Computed values

Compound & Space group & System & Method & Remark & Principal ²⁷Al hyperfine coupling of smallest magnitude [MHz] & ²⁷Al principal hyperfine constant A$_{ii}$ (middle in magnitude) [MHz] & Largest-magnitude principal value of the ²⁷Al hyperfine tensor [MHz] \\
\hline
w-AlN & - & complex of Y replacing Al and Zn replacing Al (YAl–ZnAl), charge 0, spin 1/2, about Cs symmetry, nucleus: Al with 4 N at 1.85 to 1.91 Å, 3.38 Å from the atom with the most spin, mean of 2 alike & hybrid DFT (HSE06) & the isotropic part lacks core polarization & -2.31 & -3.33 & -3.58 \\
alpha-Al2O3 & R-3c & Os on Al's site, charge +2, spin 3/2, about C3 symmetry, nucleus: Al with 6 O at 1.84 to 1.96 Å, 3.33 Å from the atom with the most spin, mean of 3 alike & hybrid DFT (HSE06) & the isotropic part lacks core polarization & 2.47 & 2.63 & 5.09 \\